We ran HSEsol on a (010) film of Cs2Se (about 10 Å thick, with Rb for the outermost Cs) and found that its E_vac − E_CBM is 1.03 eV. We ran r2SCAN+D3(BJ) on the (110) surface of K3NbSe2Te2 (space group Fmm2) (20.2 Å film) and found that its E_vac − E_CBM is 3.80 eV. When a (001) slab of Na4SnSe4 (space group P-421c, No. 114) (3.6 Å thin film) is calculated with TM, the E_vac − E_CBM is 3.51 eV. We ran HISS on a 2D sheet of In3Ga3SSe5 (space group Cm, No. 8) (1L nanosheet) (remark: doubtful) and found that its E_vac − E_CBM is 3.86 eV. We ran r2SCAN meta-GGA on a (100) slab of CdHg2S3 (space group I-4m2, No. 119) (4.1 Å thin film) and found that its E_vac − E_CBM is 4.18 eV. We ran r2SCAN+D3(BJ) on a sheet of YFBr2 (space group Immm) (3 layers) and found that its E_vac − E_CBM is 3.67 eV. When a (100) slab of BaAgInP2 (space group C2/m, No. 12) (12.9 Å thin film) is calculated with MS-B86bl, the E_vac − E_CBM is 2.88 eV. When the (110) surface of CdHgS2 (space group I-42d) (6.2 Å film) is calculated with r2SCAN meta-GGA (remark: doubtful: this method may have relaxed the cell to another structure than the given one), the E_vac − E_CBM is 4.21 eV. When a (11-20) slab of ULa2O6 (space group P-3m1, No. 164) (7.8 Å thin film) is calculated with BLYP, the E_vac − E_CBM is 3.01 eV. When a 2D sheet of AsS2 (space group C2, No. 5) (layer count 2) is calculated with HSE06+D3 (remark: doubtful: the cells may differ in a second way, such as a distortion that only some of them made, so their differences needn't come from the stated change), the E_vac − E_CBM is 3.21 eV. We ran HISS on a 2D sheet of Pd2GeO6 and found that its E_vac − E_CBM is 6.02 eV. We ran r2SCAN meta-GGA on the (10-11) surface of Sn2Se3 (space group R-3c) (5.8 Å film) and found that its E_vac − E_CBM is 4.67 eV. When the (100) surface of IrSiTe (space group P21/c) (11.5 Å film) is calculated with r2SCAN meta-GGA, the E_vac − E_CBM is 4.80 eV. When a (11-20) slab of CsNiBr3 (space group P63/mmc, No. 194) (11.1 Å thin film) is calculated with HISS, the E_vac − E_CBM is 3.38 eV. When the (010) surface of Ba2MgAl2As4 (space group C2/m) (4.0 Å film) is calculated with HSE06 hybrid DFT, the E_vac − E_CBM is 2.08 eV. We ran rMS-RPBEl on the (010) surface of Bi2S2Se (space group Immm) (13.8 Å film) and found that its E_vac − E_CBM is 4.12 eV.